When an O atom (bonded to 3 In; 3.27 Å from the defect) at an O vacancy holding one H (charge -1; as H on metal; the missing O was bonded to 1 In, 1 Ga and 1 Zn; nearest metals Zn at 1.5 Å, Ga at 1.9 Å, In at 2.2 Å, Zn at 2.7 Å and In at 3.1 Å) in a-InGaZnO4 (low density, 5.24 g/cc) is calculated with HSE06 on r²SCAN geometries (remark: such values missed their lab check; a learned potential made the glass; metals trap two of the electrons, and in HSE06 such forms are almost never as stable as charge +1), the ¹⁷O quadrupolar coupling constant C_Q is 4.89 MHz.